Calculated properties

We ran r²SCAN on the CoNi3(11-20) surface [P-6m2, No. 187] (3.7 Å film) and found that its density of states within about 0.2 eV of the Fermi level is 0.952 states/eV per atom, its spin polarisation near the Fermi level is -70.92 % and its largest spin moment on one atom is 2.128 μB.
We ran PBEsol on the CoNi3Si4(1 1 0) surface [Pmc21, No. 26] (8.5 Å film) and found that its density of states within about 0.2 eV of the Fermi level is 0.444 states/eV per atom.